Simulation summary

| compound | space group | system | functional | workfunction [eV] |
|---|---|---|---|---|
| monoclinic Ag₅F₃Br₂ | C2/m | (100) surface, film thickness 15.4 Å | DFT-PBEsol | 5.5 |